PBE run on Ir3Se8 (No. 148) finished: E_f = -0.25 eV atom⁻¹
PBE run on Al3Cu3Ni2 (No. 99) (remark: doubtful: it includes the strain energy of another functional's geometry) finished: E_f = -0.21 eV atom⁻¹
r2SCAN run on MnNBr (P-6m2) (remark: not the ground state; doubtful: it includes the strain energy of another functional's geometry) finished: E_f = -0.47 eV atom⁻¹
PBEsol run on Sn2CGe (No. 160) finished: E_f = 0.65 eV atom⁻¹
revPBE run on HfSr2GeO6 (No. 225) finished: E_f = -2.65 eV atom⁻¹
PBEsol run on TiSiO4 (Cmmm) finished: E_f = -2.93 eV atom⁻¹
LDA run on AlCoMnNb (No. 216) finished: E_f = -0.38 eV atom⁻¹
PBEsol run on NbVO4 (No. 65) finished: E_f = -2.59 eV atom⁻¹
PBEsol run on InBAsSb (No. 6) finished: E_f = 0.33 eV atom⁻¹
SevenNet-l3i5 (machine-learned potential) run on Sr2PbTiO6 (P4/mmm) finished: E_f = -2.35 eV atom⁻¹
rSCAN run on Pb7Sn5Si4 (No. 156) finished: E_f = 0.32 eV atom⁻¹
PBE run on Nb2Ta2TiN5 (No. 160) finished: E_f = -1.07 eV atom⁻¹
SCAN run on Sr2RuNbO6 (P4/mmm) (remark: doubtful: it includes the strain energy of another functional's geometry) finished: E_f = -2.64 eV atom⁻¹
vdW-DF-cx run on MoW2Nb2S10, freestanding sheet (remark: doubtful: it includes the strain energy of another functional's geometry) finished: E_f = -1.01 eV atom⁻¹
PBEsol run on Pt2CoFe (No. 225) (remark: not the ground state) finished: E_f = 0.04 eV atom⁻¹
PBEsol run on ordered Zr0.5Hf0.5Si (No. 47) finished: E_f = -0.59 eV atom⁻¹
r2SCAN run on ordered HgS0.5Se0.5 (No. 156) (remark: doubtful) finished: E_f = -0.21 eV atom⁻¹
PBE run on NbAlO4 (No. 113) (remark: doubtful: it includes the strain energy of another functional's geometry) finished: E_f = -2.67 eV atom⁻¹
MACE-MPA-0 (machine-learned potential) run on ordered ZnTe0.5Se0.5 (No. 156) finished: E_f = -0.59 eV atom⁻¹
PET-MAD-S 1.6 (machine-learned potential) run on CuAu3Si4 (No. 10) finished: E_f = 0.17 eV atom⁻¹
PW91 run on HfSiO4 (No. 65) finished: E_f = -2.88 eV atom⁻¹; vs lab value: HfSiO4 (hafnon (zircon structure), I41/amd): formation enthalpy -3.5422 eV/atom (298 K, drop solution calorimetry)
PBE+D3 run on ZnPbTe2 (No. 115) finished: E_f = -0.24 eV atom⁻¹
PBEsol run on Te2Se7 (No. 1) finished: E_f = -0.01 eV atom⁻¹
PET-MAD-S 1.6 (machine-learned potential) run on TaMoSi2 (No. 166) finished: E_f = 0.11 eV atom⁻¹